{"formula": "orthorhombic aluminium tetraoxycarbide", "sg": "Cmc2_1, #36", "case": "under biaxial strain of +2% in the (001) plane", "xc": "DFT-PBEsol", "average in-plane stress (σxx + σyy)/2 (tensile > 0) [GPa]": 4.632}
{"formula": "orthorhombic Na2CuSbS4", "sg": "Amm2, #38", "case": "under biaxial strain of +1.5% in the (001) plane", "xc": "DFT-r2SCAN", "average in-plane stress (σxx + σyy)/2 (tensile > 0) [GPa]": 0.536}
{"formula": "cubic TiMnFePt", "sg": "F-43m, #216", "case": "under biaxial strain of +1.5% in the (001) plane", "xc": "DFT-r2SCAN", "remark": "doubtful", "average in-plane stress (σxx + σyy)/2 (tensile > 0) [GPa]": 2.362}
{"formula": "orthorhombic GaAlBi2", "sg": "Pmm2, #25", "case": "+3% biaxial strain in (001), no Poisson relaxation", "xc": "BEEF-vdW", "average in-plane stress (σxx + σyy)/2 (tensile > 0) [GPa]": 2.035}
{"formula": "monoclinic Mg4La4N4SO3", "sg": "Cm, #8", "case": "+4.5% biaxial strain in (001), no Poisson relaxation", "xc": "DFT-r2SCAN", "average in-plane stress (σxx + σyy)/2 (tensile > 0) [GPa]": 7.202}
{"formula": "monoclinic In5Ga3Te8", "sg": "Pm, #6", "case": "under biaxial strain of +1.5% in the (001) plane", "xc": "DFT (LDA)", "average in-plane stress (σxx + σyy)/2 (tensile > 0) [GPa]": 1.396}
{"formula": "rhombohedral Ba3Sc4O9", "sg": "R-3, #148", "case": "under biaxial strain of -2% in the (0001) plane", "xc": "DFT-r2SCAN", "average in-plane stress (σxx + σyy)/2 (tensile > 0) [GPa]": -6.337}
{"formula": "tetragonal Ru2CoPt4Cu", "sg": "P4/mmm, #123", "case": "under biaxial strain of -1% in the (001) plane", "xc": "DFT-PBEsol", "average in-plane stress (σxx + σyy)/2 (tensile > 0) [GPa]": -4.108}
{"formula": "monoclinic In3AlGaPAs4", "sg": "C2, #5", "case": "under biaxial strain of -4.5% in the (100) plane", "xc": "DFT-HSE06", "remark": "doubtful: the result may have an error that comes from the set-up or the analysis", "average in-plane stress (σxx + σyy)/2 (tensile > 0) [GPa]": -4.896}
{"formula": "triclinic C8H14O4", "sg": "P1, #1", "case": "under biaxial strain of +1% in the (010) plane", "xc": "r²SCAN+D3(BJ)", "average in-plane stress (σxx + σyy)/2 (tensile > 0) [GPa]": 0.146}
{"formula": "triclinic C17H15NO4", "sg": "P1, #1", "case": "+2% biaxial strain in (001), no Poisson relaxation", "xc": "r²SCAN+D3(BJ)", "average in-plane stress (σxx + σyy)/2 (tensile > 0) [GPa]": 0.415}
{"formula": "WTeO6", "sg": "Cmmm", "case": "+1.6% biaxial strain in the (100) plane", "xc": "DFT-r2SCAN", "average in-plane stress (σxx + σyy)/2 (tensile > 0) [GPa]": 7.363}
{"formula": "trigonal CdZn7O8", "sg": "P3m1, #156", "case": "+2% biaxial strain in (11-20), no Poisson relaxation", "xc": "DFT-r2SCAN", "average in-plane stress (σxx + σyy)/2 (tensile > 0) [GPa]": 5.845}
{"formula": "tetragonal Sb2InSn", "sg": "P4/mmm, #123", "case": "under biaxial strain of -1% in the (001) plane", "xc": "r²SCAN-L", "average in-plane stress (σxx + σyy)/2 (tensile > 0) [GPa]": -1.472}
{"formula": "tetragonal Sc3CoAg2", "sg": "P4/mmm, #123", "case": "+2.25% biaxial strain in (001), no Poisson relaxation", "xc": "DFT-PBEsol", "average in-plane stress (σxx + σyy)/2 (tensile > 0) [GPa]": 4.290}
{"formula": "isoferroplatinum (FePt3)", "case": "under biaxial strain of -0.8% in the (001) plane", "xc": "DFT-PBEsol", "remark": "not the ground state", "average in-plane stress (σxx + σyy)/2 (tensile > 0) [GPa]": -2.763}
{"formula": "Y4HfZr3O14", "sg": "R-3m", "case": "-3% biaxial strain in the (0001) plane", "xc": "DFT-r2SCAN", "average in-plane stress (σxx + σyy)/2 (tensile > 0) [GPa]": -11.03}
{"formula": "trigonal PdNi2", "sg": "P-3m1, #164", "case": "under biaxial strain of +0.75% in the (0001) plane", "xc": "DFT-PBEsol", "average in-plane stress (σxx + σyy)/2 (tensile > 0) [GPa]": 2.881}
{"formula": "SnSi3O8", "sg": "C2", "case": "+4.5% biaxial strain in the (001) plane", "xc": "DFT-PBEsol", "average in-plane stress (σxx + σyy)/2 (tensile > 0) [GPa]": 1.426}
{"formula": "tetragonal FePt2Zn", "sg": "P4/mmm, #123", "case": "under biaxial strain of -1.2% in the (001) plane", "xc": "SOGGA", "average in-plane stress (σxx + σyy)/2 (tensile > 0) [GPa]": -3.340}
{"formula": "triclinic BaSbH", "sg": "P1, #1", "case": "under biaxial strain of -3% in the (010) plane", "xc": "DFT-PBEsol", "average in-plane stress (σxx + σyy)/2 (tensile > 0) [GPa]": -1.647}
{"formula": "orthorhombic Ti3VO8", "sg": "C222, #21", "case": "under biaxial strain of -2.25% in the (100) plane", "xc": "DFT-r2SCAN", "average in-plane stress (σxx + σyy)/2 (tensile > 0) [GPa]": -5.354}
{"formula": "tetragonal indium monobismuthide", "sg": "P4/nmm, #129", "case": "-3.6% biaxial strain in (100), no Poisson relaxation", "xc": "DFT-PBEsol", "average in-plane stress (σxx + σyy)/2 (tensile > 0) [GPa]": -3.923}
{"formula": "monoclinic Cu4AlGa2BS8", "sg": "C2, #5", "case": "under biaxial strain of -1.5% in the (001) plane", "xc": "DFT-PBEsol", "average in-plane stress (σxx + σyy)/2 (tensile > 0) [GPa]": -2.687}
{"formula": "tetragonal Mn2Fe3Ni2", "sg": "I4mm, #107", "case": "-3% biaxial strain in (110), no Poisson relaxation", "xc": "DFT-PBEsol", "remark": "doubtful", "average in-plane stress (σxx + σyy)/2 (tensile > 0) [GPa]": -15.77}
{"formula": "tetragonal LaNd2SnO", "sg": "P4/mmm, #123", "case": "under biaxial strain of +2% in the (001) plane", "xc": "DFT-HSE06", "average in-plane stress (σxx + σyy)/2 (tensile > 0) [GPa]": 2.628}
{"formula": "Cu3Ag3In2", "sg": "R-3m", "case": "+3% biaxial strain in the (10-10) plane", "xc": "DFT-r2SCAN", "average in-plane stress (σxx + σyy)/2 (tensile > 0) [GPa]": 2.465}
{"formula": "monoclinic MnFe4Pt3", "sg": "Pm, #6", "case": "under biaxial strain of -2% in the (001) plane", "xc": "SevenNet-0 (machine-learned potential)", "average in-plane stress (σxx + σyy)/2 (tensile > 0) [GPa]": -5.280}
{"formula": "L12 PtCo3", "case": "under biaxial strain of -2.4% in the (110) plane", "xc": "DFT-PBEsol", "average in-plane stress (σxx + σyy)/2 (tensile > 0) [GPa]": -12.33}
{"formula": "scheelite LuNbO4", "sg": "I41/a", "case": "+2.4% biaxial strain in the (001) plane, other dimensions held", "xc": "DFT-PBEsol", "average in-plane stress (σxx + σyy)/2 (tensile > 0) [GPa]": 8.579}
{"formula": "B2 NiMn", "sg": "Pm-3m", "case": "+1% biaxial strain in the (001) plane, other dimensions held", "xc": "DFT-r2SCAN", "average in-plane stress (σxx + σyy)/2 (tensile > 0) [GPa]": 3.312}
{"formula": "tetragonal SnPbSeTe", "sg": "P4/nmm, #129", "case": "under biaxial strain of -1.5% in the (001) plane", "xc": "r²SCAN+rVV10", "average in-plane stress (σxx + σyy)/2 (tensile > 0) [GPa]": -2.280}